At the PBEsol level, rock salt GeTe (biaxially strained by +3% in the (001) plane, cell otherwise fixed) shows a mean distance to the nearest neighbour of 2.946 Å, a shortest distance from Ge to its first shell of neighbours of 2.946 Å and a longest distance from Ge to its first shell of neighbours of 3.042 Å.
According to PBEsol, pirquitasite (Ag₂ZnSnS₄) (space group I4̄, tetragonal) has a hole mass (harmonic mean over directions) of 0.189 m_e.
At the PET-OMAD-S (machine-learned potential) level, Sc4In3N7 (space group R-3m) (R-3m order with 29% unlike pairs) shows an energy relative to the R3m order of 1.487 meV/atom.
At the rev-vdW-DF2 level, Pt₂SSe₂Te (space group P3m1, trigonal) shows a density of states within about 0.2 eV of the Fermi level of 0.613 states/eV per atom.
According to rigid-ion Morse (force field), ZrSi3O8 (space group P3) (+1.6% uniaxial strain along [0001], other dimensions held) has an energy relative to the unstrained cell of 2.683 meV/atom and a uniaxial stress, positive in tension of 2.851 GPa.
At the PBE+D3(BJ) level, Pb₂CGe (space group P4̄m2, tetragonal) (remark: doubtful) shows a mean Fermi velocity of 4.341 10⁵ m/s.
At the PBE level, VIrSi (space group Pnma, orthorhombic) shows a volume of 14 Å³ per atom.
At the PBEsol level, TaNbC₂ (space group R3̄m, rhombohedral) shows a density of states within about 0.2 eV of the Fermi level of 0.335 states/eV per atom and a mean Fermi velocity of 7.526 10⁵ m/s.